First-principles data

Q: What does LAK on r2SCAN geometries give for an O atom (bonded to 1 In, 1 Ga and 1 Zn at 1.83 to 2.09 Å) in a-InGaZnO4 at a low density of 5.53 g/cm³ (pristine, quenched model 1) (remark: such values missed their lab check; a learned potential made the glass)?
A: The quadrupole coupling C_Q of ¹⁷O is 3.76 MHz.